Computed values

compound & symmetry & system & method & remark & result & experiment \\
\hline
(010) orthorhombic AgNa$_{3}$Te$_{2}$ surface & #72 & - & r²SCAN+rVV10 & - & surface energy 0.41 J/m² & - \\
rhombohedral AlGa$_{3}$O$_{6}$ & #146 & - & r2SCAN & - & net magnetic moment 0.00 μB per atom & - \\
rhombohedral B$_{2}$CrO$_{6}$Y & #148 & - & HSE06 with independent particles & - & Abbe number on HSE06's bands 47.7; electronic permittivity by independent particles on HSE06's bands 3.30; absorption coefficient at 193 nm on HSE06's bands 9.30 per μm & - \\
trigonal F$_{3}$OP & #164 & - & r²SCAN+rVV10 & - & density 2.48 g/cm³; energy above competing phases -19 meV/atom; cohesive energy 4.48 eV/atom & F3OP (phase not stated): density 1.7 g/cm³ (at the melting point) \\
HfTiN2 & I41/amd & - & r2SCAN & - & density 9.91 g/cm³; energy above competing phases 40 meV/atom; cohesive energy 7.07 eV/atom; states at Fermi level 0.38 per eV per atom & - \\
trigonal CsO$_{8}$Sb$_{3}$ & #164 & carriers: electrons & PBEsol, with HSE06's band energies & - & electron mobility from full matrix elements, along the best axis 51 cm²/(V s); electron mobility in the basal plane, where the crystal is tetragonal, trigonal or hexagonal 51 cm²/(V s); electron mobility along c, where the crystal is tetragonal, trigonal or hexagonal 19 cm²/(V s); weighted electron mobility, the mobility times the density-of-states mass to the power 3/2 14 cm²/(V s); momentum relaxation time of electrons 11 fs; size of the Seebeck coefficient with 10¹⁸ electrons per cm³, by that model 370 μV/K & - \\
cubic PbSr$_{3}$Te$_{4}$ & #221 & - & r²SCAN+rVV10 & - & formation energy -1.65 eV per atom & - \\
(20$\bar{3}$) monoclinic Ge$_{2}$Si$_{8}$Ta$_{2}$W$_{3}$ surface & #5 & - & r²SCAN+rVV10 & - & surface energy 2.04 J/m² & - \\
tetragonal FNTi & #129 & - & r²SCAN+rVV10 & - & computed band gap 0.78 eV & - \\
triclinic Hf$_{2}$O$_{16}$Ta$_{2}$ZnZr$_{3}$ & #2 & - & r2SCAN & - & computed band gap 3.52 eV & - \\
monoclinic S$_{2}$Y & #12 & - & r2SCAN & - & computed band gap 2.24 eV & - \\
KAl11O17 & P63/mmc & - & r2SCAN & - & electronic permittivity 2.71; lowest optical vibration 46 cm⁻¹; highest vibration at Γ, with the longitudinal shift 1083 cm⁻¹; polar coupling factor 1/ε∞ − 1/ε0 0.241 & - \\
Ba3Bi2O6 & I4/mmm & - & r2SCAN & - & shear modulus 32 GPa; Young's modulus 85 GPa & - \\
(110) cubic CdHg$_{3}$O$_{4}$ surface & #215 & - & r2SCAN & - & surface energy 0.38 J/m² & - \\
tetragonal Ag$_{3}$HfPd$_{2}$ & #129 & - & r2SCAN & - & resistivity at 300 K of a square wire 8 nm wide in r2SCAN 24.5 μΩ cm & - \\
Lu2O3 & R-3c & temperature: 300 & r2SCAN & - & lattice thermal conductivity in its best direction at 300 K by the Boltzmann equation in r2SCAN 15.80 W/(m K); mean lattice thermal conductivity with one isotope of each element at 300 K by the Boltzmann equation in r2SCAN 15.62 W/(m K); share of the heat-carrying phonons' scattering that is by four-phonon collisions at 300 K by the Boltzmann equation in r2SCAN 4.3 %; free path beyond which half of the heat is carried at 300 K by the Boltzmann equation in r2SCAN 160.5 nm; lattice thermal conductivity along a at 300 K by the Boltzmann equation in r2SCAN 15.80 W/(m K); lattice thermal conductivity along b at 300 K by the Boltzmann equation in r2SCAN 15.80 W/(m K) & Lu2O3 (cubic, Ia-3): thermal conductivity 12.5 W/(m K) \\
tetragonal F$_{2}$Na & #139 & - & HSE06 & - & computed band gap 3.53 eV & - \\
rhombohedral GeNi$_{3}$O$_{6}$ & #148 & - & r²SCAN+U & - & largest atomic moment 1.65 μB; magnetisation 0.00 T; lead of parallel spins over the best other order -1 meV per magnetic atom & - \\
double perovskite MgMoO$_{6}$Sr$_{2}$ & #87 & element: Sr & r²SCAN+U, harmonic & - & root-mean-square displacement of Sr along one axis at 298 K by r2SCAN+U 0.089 Å & - \\
rhombohedral GeIn$_{3}$O$_{6}$ & #148 & - & phonons alone in r²SCAN, at 300 K & - & mean free path of electrons at 300 K in r2SCAN 14.8 nm & - \\
(210) orthorhombic Cs$_{2}$NiO$_{4}$ surface & #62 & no spin & r²SCAN+U & may be polar & surface energy 0.35 J/m² & - \\
tetragonal CdHgMg$_{2}$S$_{4}$ & #121 & temperature: 300 & HSE06 & - & lattice thermal conductivity in its best direction at 300 K by the Boltzmann equation in HSE06 5.97 W/(m K); mean lattice thermal conductivity with one isotope of each element at 300 K by the Boltzmann equation in HSE06 5.07 W/(m K); share of the heat-carrying phonons' scattering that is by four-phonon collisions at 300 K by the Boltzmann equation in HSE06 17.8 %; free path beyond which half of the heat is carried at 300 K by the Boltzmann equation in HSE06 24.5 nm; lattice thermal conductivity along a at 300 K by the Boltzmann equation in HSE06 5.97 W/(m K); lattice thermal conductivity along b at 300 K by the Boltzmann equation in HSE06 5.97 W/(m K) & - \\
BiAsO3 & P21/c & - & r²SCAN+D4 & - & volume 16.2 Å³ per atom & - \\
Sc3ReOs2Ge2B & Amm2 & (010) surface & r2SCAN & - & work function 3.90 eV & - \\
hexagonal Be$_{5}$Si$_{3}$ & #194 & - & PBEsol & - & net magnetic moment 0.00 μB per atom & - \\
La2GeP2O2 & P-4m2 & - & r²SCANh & - & net magnetic moment 0.00 μB per atom & - \\
tetragonal AlTi$_{2}$W & #123 & - & r2SCAN & - & net magnetic moment 0.00 μB per atom & - \\
hexagonal Rb2LiSb & P63/mmc, No. 194 & - & HSE06+D3 & - & net magnetic moment 0.00 μB per atom & - \\
tetragonal AsIn$_{2}$P & #115 & - & HSE06 & - & computed least direct gap 0.83 eV; density 5.15 g/cm³; energy above competing phases 7 meV/atom & - \\
NaGaTe2 & Pna21 & - & r2SCAN & - & net magnetic moment 0.00 μB per atom & - \\
La3BiS6 & R-3 & - & r²SCAN+rVV10 & - & net magnetic moment 0.00 μB per atom & - \\
zircon-type GeO$_{4}$Th & - & temperature: 300 & r2SCAN & - & lattice thermal conductivity along c at 300 K by the Boltzmann equation in r2SCAN 12.18 W/(m K) & - \\